DFT results

| compound | case | functional | work function [eV] |
|---|---|---|---|
| YPd$_2$Sb | (11$\bar{2}$0)-cut slab, ~11 Å thick, indexed on the ordered crystal's axes, outermost Pd replaced by Ni | DFT-HSE06 | 3.86 |
| ZrAgAl | (001) film, about 11 Å thick (on the ordered crystal's own axes), with Cu for the outermost Ag | DFT-PBEsol | 3.90 |